Simulation summary

amorphous HfO₂/monolayer WS₂ stack, W atom (bonded to 5 S at 2.37 to 2.42 Å; 2.4 Å from the defect's centre; 3.0 Å into the monolayer WS2 from the other interface) at an S vacancy (charge -1; spin moment 1 μB; 1.5 Å into the monolayer WS2 from the interface) in a stack by PBEsol ΔSCF on HSE06+D3(BJ) geometries (remark: atoms' shifts narrowly missed their lab check; one small model of the interface; the mean of any spin-split line) → XPS binding-energy shift of W 4f from the same atom's defect-free value -0.79 eV